Simulation summary

Crystal, Case, Theory, Remark, Ti 2p3/2 CLS relative to the substrate component [eV]
"hydroxylated anatase TiO2(001), with 4.7 terminal OH per nm²", "surface Ti atom (bonded to 5 O, and to S of the adsorbate; 1.6 Å below the adsorbate-free surface's top heavy atom) beside intact adsorbed HexSH, coverage 0.78 per nm²", HSE06 ΔSCF on r2SCAN+rVV10 geometries, "its lab check passed, but had no case like this; the real surface's full reconstruction is left out; less sure for a transition metal in a compound", -0.26
clean (001) face of TiSi2 in the C54 structure, "surface Ti atom (bonded to 8 Si, and to I of the adsorbate; level with the adsorbate-free surface's top heavy atom; one of 2 alike) beside intact adsorbed TiI4, adsorbed at a surface density of 0.64 × 10¹⁴ per cm²", PBEsol ΔSCF on r2SCAN+rVV10 geometries, "its lab check passed, but had no case like this; the thin slab distorts; the surface is metastable, as it has a lower form; partly dissociated, with a bond stretched by over 18%", 0.58
pristine TiN(100), "surface Ti atom (bonded to 5 N, and to Ga of the adsorbate; 0.1 Å below the adsorbate-free surface's top heavy atom) beside intact adsorbed GaCl3, adsorbed at a surface density of 0.86 × 10¹⁴ per cm²", RPBE ΔSCF on r2SCAN+rVV10 geometries, "its lab check passed, but had no case like this; partly dissociated, with a bond stretched by over 18%; at best metastable, as a reacted form is lower", 0.10